DFT results

| Compound | Symmetry | Method | Remark | Result |
|---|---|---|---|---|
| CsNaTiO3 | Cmcm | r2SCAN+rVV10 | - | lattice thermal conductivity along a at 300 K by the Boltzmann equation in r2SCAN 5.01 W/(m K); lattice thermal conductivity along b at 300 K by the Boltzmann equation in r2SCAN 2.57 W/(m K); lattice thermal conductivity along c at 300 K by the Boltzmann equation in r2SCAN 8.33 W/(m K); free path beyond which half of the heat is carried at 300 K by the Boltzmann equation in r2SCAN 16.9 nm; mean lattice thermal conductivity with one isotope of each element at 300 K by the Boltzmann equation in r2SCAN 5.32 W/(m K); share of the heat-carrying phonons' scattering that is by four-phonon collisions at 300 K by the Boltzmann equation in r2SCAN 11.0 % |
| Be1 Cu2 Ge1 Te4 | I-4, tetragonal | r2SCAN+rVV10 | - | lattice thermal conductivity along a at 300 K by the Boltzmann equation in r2SCAN 13.00 W/(m K); lattice thermal conductivity along b at 300 K by the Boltzmann equation in r2SCAN 13.00 W/(m K); lattice thermal conductivity along c at 300 K by the Boltzmann equation in r2SCAN 11.99 W/(m K); free path beyond which half of the heat is carried at 300 K by the Boltzmann equation in r2SCAN 164.7 nm; mean lattice thermal conductivity with one isotope of each element at 300 K by the Boltzmann equation in r2SCAN 13.06 W/(m K); share of the heat-carrying phonons' scattering that is by four-phonon collisions at 300 K by the Boltzmann equation in r2SCAN 13.0 % |
| Be1 Te4 Zn3 | P-43m, cubic | r2SCAN+rVV10 | - | lattice thermal conductivity along a at 300 K by the Boltzmann equation in r2SCAN 16.46 W/(m K); lattice thermal conductivity along b at 300 K by the Boltzmann equation in r2SCAN 16.46 W/(m K); lattice thermal conductivity along c at 300 K by the Boltzmann equation in r2SCAN 16.46 W/(m K); free path beyond which half of the heat is carried at 300 K by the Boltzmann equation in r2SCAN 300.2 nm; mean lattice thermal conductivity with one isotope of each element at 300 K by the Boltzmann equation in r2SCAN 17.30 W/(m K); share of the heat-carrying phonons' scattering that is by four-phonon collisions at 300 K by the Boltzmann equation in r2SCAN 15.3 % |
| Ag2 Ge1 S3 Se1 Zn1 | Cm, monoclinic | r2SCAN meta-GGA | - | lattice thermal conductivity along a at 300 K by the Boltzmann equation in r2SCAN 1.04 W/(m K); lattice thermal conductivity along b at 300 K by the Boltzmann equation in r2SCAN 1.09 W/(m K); lattice thermal conductivity along c at 300 K by the Boltzmann equation in r2SCAN 0.83 W/(m K); free path beyond which half of the heat is carried at 300 K by the Boltzmann equation in r2SCAN 5.6 nm; mean lattice thermal conductivity with one isotope of each element at 300 K by the Boltzmann equation in r2SCAN 0.96 W/(m K); share of the heat-carrying phonons' scattering that is by four-phonon collisions in r2SCAN at 300 K 24.4 % |
| beta-gallium oxyhydroxide | - | r2SCAN+rVV10 | - | lattice thermal conductivity along a at 300 K by the Boltzmann equation in r2SCAN 19.03 W/(m K); lattice thermal conductivity along b at 300 K by the Boltzmann equation in r2SCAN 11.49 W/(m K); lattice thermal conductivity along c at 300 K by the Boltzmann equation in r2SCAN 12.11 W/(m K); free path beyond which half of the heat is carried at 300 K by the Boltzmann equation in r2SCAN 35.8 nm; mean lattice thermal conductivity with one isotope of each element at 300 K by the Boltzmann equation in r2SCAN 14.35 W/(m K); share of the heat-carrying phonons' scattering that is by four-phonon collisions at 300 K by the Boltzmann equation in r2SCAN 4.0 % |
| Ir1 La6 O12 | R-3, rhombohedral | r2SCAN meta-GGA | without scattering by spins | lattice thermal conductivity along a at 300 K by the Boltzmann equation in r2SCAN 3.72 W/(m K); lattice thermal conductivity along b at 300 K by the Boltzmann equation in r2SCAN 3.72 W/(m K); lattice thermal conductivity along c at 300 K by the Boltzmann equation in r2SCAN 4.65 W/(m K); mean lattice thermal conductivity with one isotope of each element at 300 K by the Boltzmann equation in r2SCAN 4.03 W/(m K); lattice thermal conductivity in its best direction at 300 K by the Boltzmann equation in r2SCAN 4.65 W/(m K) |
| stibioclaudetite (SbAsO3) | - | r2SCAN+rVV10 | - | lattice thermal conductivity along a at 300 K by the Boltzmann equation in r2SCAN 3.51 W/(m K); lattice thermal conductivity along b at 300 K by the Boltzmann equation in r2SCAN 1.39 W/(m K); lattice thermal conductivity along c at 300 K by the Boltzmann equation in r2SCAN 2.94 W/(m K); free path beyond which half of the heat is carried at 300 K by the Boltzmann equation in r2SCAN 14.8 nm; mean lattice thermal conductivity with one isotope of each element at 300 K by the Boltzmann equation in r2SCAN 2.33 W/(m K); share of the heat-carrying phonons' scattering that is by four-phonon collisions at 300 K by the Boltzmann equation in r2SCAN 15.2 % |
| In2 O5 Sn1 | I4_1/amd, tetragonal | r2SCAN meta-GGA | - | lattice thermal conductivity along a at 300 K by the Boltzmann equation in r2SCAN 3.09 W/(m K); lattice thermal conductivity along b at 300 K by the Boltzmann equation in r2SCAN 3.09 W/(m K); lattice thermal conductivity along c at 300 K by the Boltzmann equation in r2SCAN 1.23 W/(m K); free path beyond which half of the heat is carried at 300 K by the Boltzmann equation in r2SCAN 4.3 nm; mean lattice thermal conductivity with one isotope of each element at 300 K by the Boltzmann equation in r2SCAN 2.47 W/(m K); share of the heat-carrying phonons' scattering that is by four-phonon collisions at 300 K by the Boltzmann equation in r2SCAN 28.4 % |